{"compound": "(0001) face of low quartz (α-SiO2), terminated by geminal silanols at 9.7 per nm²", "system": "C atom (in C12H31N4W; bonded to 3 H and N; C-N 1.45 Å; one of 2 alike) of reacted W(NtBu)2(NMe2)2 (turned into C12H31N4W (with H from the slab, on O)), at a coverage of 0.70/nm²", "method": "r2SCAN+rVV10", "remark": "other products may be lower", "length of the shortest carbon–hydrogen bond [Å]": 1.09, "longest C-H bond distance [Å]": 1.10, "height h above the top non-H atom of the adsorbate-free slab [Å]": 2.8}
{"compound": "one Cu atom on suspended single-layer 1H-MoTe2 containing one Mo vacancy", "system": "in its adsorbed configuration", "method": "r2SCAN+rVV10", "remark": "this method missed its lab check", "normal distance to the central plane of the 2D layer [Å]": 0.00}
{"compound": "Mg-doped polar orthorhombic Hf0.5Zr0.5O2 (Pca2₁) with Mg on 6.25% of cation sites and charge-compensating vacancies on 3.12% of O sites", "system": "σ = 0, Hf15Zr15Mg2O62 SQS (one configuration), homogeneous P reversal through P4_2/nmc", "method": "r2SCAN+rVV10", "remark": "this method missed its lab check; the tetragonal structure is distorted; real films switch at far lower fields", "Ec (intrinsic, max. path slope, forward) [MV/cm]": 10.2, "backward-switching intrinsic Ec, from the steepest gradient of the energy–polarization path [MV/cm]": 8.9}
{"compound": "water-solvated [Nb(C4H4O6)(OH)3(H2O)] complex", "system": "distorted octahedral, singlet, ligand bound by 1 alcohol O and 1 carboxyl O, protonated at alcohol O and carboxyl O; ligand, in any protonation state: L-tartrate", "method": "B3LYP-D4/C-PCM with no outer waters", "bond length from Nb to the ligand's alcohol O [Å]": 1.944, "Nb–O(carboxyl) distance [Å]": 2.126, "length of the shortest Nb–OH bond [Å]": 1.905, "longest Nb–OH bond length [Å]": 1.913, "Nb–OH₂ distance [Å]": 2.321}
{"compound": "bare rutile SnO2(110)", "system": "reaction HfCl4 → HfCl3* + Cl* (dissociative adsorption), 1.29 nm² supercell", "method": "HSE06-D3(BJ)//r2SCAN+rVV10", "remark": "r2SCAN+rVV10 missed its lab check on barriers; sensitive to the slab's thickness; the saddle may be that of another motion", "barrier height referenced to the adsorbed state [eV]": 0.50, "apparent activation energy (TS relative to the separated reactants) [eV]": -2.95, "reverse activation barrier Ea(rev) [eV]": 1.48}
{"compound": "Al", "space_group": "Fm-3m", "system": "one nitrogen atom captured by a single vacancy, N at a site neighboring 4 Al", "method": "RPBE on rescaled r2SCAN geometries", "remark": "not checked against measurements; a site further from the vacancy may bind it more", "Eb of interstitial N to the vacancy (no ZPE, Eb > 0 for attraction) [eV]": -0.03, "vacancy trap binding energy for the nitrogen interstitial (attraction positive, r2SCAN ZPVE included) [eV]": -0.03}
{"compound": "the reaction Ta(CH3O)(NH)* → Ta(CH3O)* + NH* on N-terminated ε-TaN(10-11)", "method": "harmonic transition-state theory on rev-vdW-DF2", "remark": "this method missed its lab check on barriers; the saddle has no imaginary mode on a rigid slab", "log10 of the forward rate constant in s⁻¹ at 200 °C": 4.8, "log10 of the forward rate constant in s⁻¹ at 300 °C": 6.1, "log10 of the forward rate constant in s⁻¹ at 400 °C": 7.1, "log10(k_rev/s⁻¹) at 300 °C, per site at unit coverages": 7.8}
{"compound": "p(2×2) asymmetric-dimer reconstruction of clean Si(100)", "system": "C atom (bonded to 3 H and N; one of 6 alike) of intact adsorbed SiH(NMe2)3, at a coverage of 0.85/nm²", "method": "r2SCAN ΔSCF on r2SCAN+rVV10 geometries", "remark": "its lab check passed, but had no case like this; at best metastable, as a reacted form is lower", "C 1s core-electron binding energy (CEBE) from the adsorbate-free substrate's vacuum level on a scale anchored to one measured line [eV]": 292.66}
{"compound": "added Hf atom in a-Ti42C17N41", "system": "initial guess: largest voids, structure relaxed, mean across sites", "method": "PBEsol on r2SCAN geometries", "remark": "the same calculation in r2SCAN missed its lab check; a learned potential made the glass; single hops understate the barrier to diffusion", "lowest hopping barrier (single jump) [eV]": 1.53, "transition-state solution energy for the easiest hop, relative to bulk hafnium [eV]": -0.88}
{"compound": "the transition state of the gas-phase addition Nb((CH3)3CN)(N(CH3)2)3 + SiH4 → NbH(SiH3NC(CH3)3)(N(CH3)2)3", "system": "singlet path", "method": "ωB97X-D3(BJ)", "r_Si–H (breaking bond) [Å]": 1.60, "MBO of the breaking Si–H bond": 0.60, "d(Nb–H) of the forming bond [Å]": 2.00, "Mayer bond index for the forming Nb-H bond": 0.34, "d(Si–N) of the forming bond [Å]": 1.93, "Mayer bond index for the forming Si-N bond": 0.61}
{"compound": "the aqueous oxidation of the Ge-Si bond of Ge(SiH3)(OH)2-SiH3 (a cluster model of SiGe) by Br2", "system": "3 further explicit waters, etchant at 1 mol/L, one-step oxidation", "method": "PBE0-D3(BJ)/SMD//B3LYP-D4", "remark": "this method missed its lab check; the change with temperature is unreliable; ωB97M-V's barriers for Ge and SiGe are far above those from measured etch rates", "log10(k_Eyring/s⁻¹) per bond at 80 °C with 1 mol/L etchant": 2.4}
{"compound": "surface reaction MoCl5* + B* ⟶ MoCl4* + BCl* on the Mo(110) slab", "method": "r2SCAN+rVV10//rev-vdW-DF2", "remark": "this method puts whole depositions too far uphill", "ΔE of reaction with adsorbates at infinite separation [eV]": -0.46}